First-principles data

Q: What does r²SCAN give for an In atom (bonded to 5 O; 2.82 Å from the defect) at interstitial H (charge +1; as a hydroxyl; nearest metals Zn at 2.5 Å, Ga at 2.6 Å, Zn at 2.6 Å, In at 2.6 Å and In at 2.8 Å) in a-InGaZnO4 (low density, 4.75 g/cc) (remark: not checked against measurements; a learned potential made the glass; without the cell's charged background, about 0.2 eV higher per unit of positive charge; with the core hole its sign may differ)?
A: The In 1s binding energy shift without final-state effects, relative to the In average in the defect-free film is 0.32 eV and the initial-state contribution to the In 1s binding energy shift, referenced to the same atom with no defect present is 0.25 eV.